DFT results

ordered In0.5Al0.5P [P3m1, no. 156], under biaxial strain of +3% in the (0001) plane by r2SCAN → energy relative to the unstrained cell 20.95 meV/atom, mean in-plane stress, positive in tension 4.671 GPa
2H-WSe2, ε_[11-20] = -0.5%, uniaxial by MACE-MPA-0+D3(BJ) (machine-learned potential) → energy relative to the unstrained cell 0.301 meV/atom, uniaxial stress, positive in tension -0.948 GPa
TiSiC2 [R3m, no. 160], ε_[0001] = +1%, uniaxial by WC → energy relative to the unstrained cell 1.180 meV/atom, uniaxial stress, positive in tension 3.272 GPa
Ba4N2HBr [R-3m, no. 166], under biaxial strain of -0.75% in the (0001) plane by r2SCAN → energy relative to the unstrained cell 0.740 meV/atom, mean in-plane stress, positive in tension -0.596 GPa
chalcopyrite ZnSnAs2 [I-42d], -0.5% biaxial strain in the (001) plane by PET-MAD-S 1.6 (machine-learned potential) → energy relative to the unstrained cell 0.331 meV/atom, mean in-plane stress, positive in tension -0.424 GPa
ordered Si0.5Ge0.125Sn0.375 [Pmm2, no. 25], under biaxial strain of -0.8% in the (010) plane by r2SCAN+SOC → energy relative to the unstrained cell 1.574 meV/atom, mean in-plane stress, positive in tension -1.250 GPa
2H-WTe2, under biaxial strain of +1.6% in the (0001) plane by rVV10 → energy relative to the unstrained cell 5.758 meV/atom, mean in-plane stress, positive in tension 2.118 GPa
brookite TiO2 [Pbca, no. 61], ε_[001] = -1.6%, uniaxial by Buckingham (force field) → energy relative to the unstrained cell 1.772 meV/atom, uniaxial stress, positive in tension -3.395 GPa
1T-HfSe2, shear strain of +3.6% between the [1-100] and [11-20] directions by rev-vdW-DF2 → energy relative to the unstrained cell 4.786 meV/atom, shear stress 1.716 GPa
MgZnO2 [R3m], -1.5% uniaxial strain along [11-20] by rigid-ion Morse (force field) → energy relative to the unstrained cell 0.795 meV/atom, uniaxial stress, positive in tension -1.462 GPa
orthorhombic tridymite (SiO2) [C2221], -2% biaxial strain in the (100) plane by r2SCAN → energy relative to the unstrained cell 3.543 meV/atom, mean in-plane stress, positive in tension -1.987 GPa
wurtzite CdTe [P6_3mc, no. 186], under biaxial strain of +0.75% in the (11-20) plane by PBEsol → energy relative to the unstrained cell 0.726 meV/atom, mean in-plane stress, positive in tension 0.466 GPa